Task: estimate the GFN1-xTB (tight binding) result for a phosphorus atom occupying a carbon lattice site (P_C) in Si3C (space group No. 187) (1-in-8 replacement).
Answer: density of states within about 0.4 eV of the Fermi energy 0.217 states/eV per atom

Q: What does r2SCAN give for Mg2Pd5P2 (space group No. 123)?
A: The lattice parameter along the a axis is 4.052 Å and the lattice parameter c is 8.388 Å.

Q: What does PET-OMat-S (machine-learned potential) give for a neutral As-on-P antisite in Ga2Al3PAs4 (space group R3m) (70-atom cell, from the pure elements)?
A: The defect formation enthalpy ΔH_f is 0.13 eV.

Q: What does r2SCAN+rVV10 give for a gallium atom occupying a magnesium lattice site (Ga_Mg) (site 1 of 2) in magnesium orthosilicate (space group No. 164) (1-in-12 replacement)?
A: The net μ_spin per cell is 1 μ_B and the maximum spin magnetic moment on a single atom is 0.395 μ_B.